Simulation summary

r²SCAN + SOC gives electrons in the conduction band of NaZnP [P4/nmm] a thermoelectric power (TEP) at room temperature with doping of 1e+18 per cubic centimetre of -410 uV/K, a thermoelectric power (TEP) at room temperature with doping of 1e+19 per cubic centimetre of -221 uV/K and a thermoelectric power (TEP) at room temperature with doping of 1e+20 per cubic centimetre of -73 uV/K.
r²SCAN+U gives brownmillerite Ca<sub>2</sub>Cr<sub>2</sub>O<sub>5</sub> (at T = 300 K) a phonon frequency at which cumulative κ<sub>lat</sub> reaches 50% of the total of 71 1/cm and a phonon frequency at which cumulative κ<sub>lat</sub> reaches 90% of the total of 329 1/cm.